At the HSE06 on r²SCAN geometries level, a Zn atom (bonded to 4 O; 3.40 Å from the defect) at interstitial H (charge -1; as H on metal; nearest metals Zn at 1.6 Å, Zn at 1.6 Å, Zn at 2.8 Å, Zn at 2.9 Å and Zn at 3.2 Å) in amorphous Ga-Zn mixed oxide with a molar Ga-to-Zn ratio of 1:5 (remark: such values missed their lab check; a learned potential made the glass; usually not the lowest form at this charge; includes a lasting rearrangement of the glass) shows a ⁶⁷Zn NMR quadrupolar coupling parameter C_Q of -21.3 MHz. At the LAK on r²SCAN geometries level, a Zn atom (bonded to 3 O; to 4 O without the defect; 1.91 Å from the defect) at an O vacancy (charge 0; the missing O was bonded to 2 In and 2 Zn; nearest metals In at 1.5 Å, Zn at 1.9 Å, Zn at 2.4 Å, In at 2.5 Å and Zn at 2.9 Å) in amorphous In-Zn mixed oxide with a molar In-to-Zn ratio of 1:2 (remark: such values missed their lab check; a learned potential made the glass; includes a lasting rearrangement of the glass) shows a ⁶⁷Zn NMR quadrupolar coupling parameter C_Q of 14.3 MHz. At the r²SCAN level, a Zn atom (bonded to 4 O; 3.14 Å from the defect) at an O vacancy holding one H (charge +1; as H on metal; the missing O was bonded to 1 Ga and 3 Zn; nearest metals Zn at 1.8 Å, Zn at 2.0 Å, Zn at 2.3 Å, Ga at 2.9 Å and Zn at 3.4 Å) in amorphous InGaZnO_x (In/Ga/Zn molar ratio 2/1/3) (remark: such values missed their lab check; a learned potential made the glass) shows a ⁶⁷Zn NMR quadrupolar coupling parameter C_Q of 16.0 MHz and a quadrupolar asymmetry parameter ηQ of 0.50. At the r²SCAN with semicore states level, a Zn atom (bonded to 5 O at 1.91 to 2.28 Å) in amorphous Ga-Zn mixed oxide with a molar Ga-to-Zn ratio of 1:1 (pristine structure from quench run 4) (remark: such values missed their lab check; a learned potential made the glass) shows a ⁶⁷Zn NMR quadrupolar coupling parameter C_Q of 35.6 MHz. According to LAK on r²SCAN geometries, a Zn atom (neighbours O at 1.89, 1.92, 2.01 and 2.04 Å; nearest metal Zn at 3.01 Å; 2.33 Å from the defect) at interstitial H (charge +1; as a hydroxyl; nearest metals Zn at 2.3 Å, Zn at 2.4 Å, Ga at 2.5 Å, Zn at 2.5 Å and Zn at 2.5 Å) in amorphous Ga-Zn mixed oxide with a molar Ga-to-Zn ratio of 1:2 (remark: such values missed their lab check; a learned potential made the glass) has a ⁶⁷Zn NMR quadrupolar coupling parameter C_Q of -20.7 MHz and a quadrupolar asymmetry parameter ηQ of 0.57. According to LAK on r²SCAN geometries, a Zn atom (bonded to 4 O; 2.82 Å from the defect) at interstitial H (charge -1; as H on metal; nearest metals Zn at 1.6 Å, Zn at 1.7 Å, Zn at 2.8 Å, Zn at 2.8 Å and Ga at 2.9 Å) in amorphous InGaZnO_x (In/Ga/Zn molar ratio 1/3/6) (remark: such values missed their lab check; a learned potential made the glass; usually not the lowest form at this charge; includes a lasting rearrangement of the glass) has a ⁶⁷Zn NMR quadrupolar coupling parameter C_Q of 26.3 MHz. According to HSE06 on r²SCAN geometries, a Zn atom (bonded to 4 O; 3.13 Å from the defect) at an O vacancy holding one H (charge -1; as H on metal; the missing O was bonded to 4 Zn; nearest metals Zn at 1.9 Å, Zn at 1.9 Å, Zn at 2.0 Å, Zn at 2.5 Å and In at 3.0 Å) in amorphous In-Zn mixed oxide with a molar In-to-Zn ratio of 1:5 (remark: such values missed their lab check; a learned potential made the glass; it may ionize in a larger cell; metals trap two of the electrons, and in HSE06 such forms are almost never as stable as charge +1) has a ⁶⁷Zn NMR quadrupolar coupling parameter C_Q of 17.9 MHz.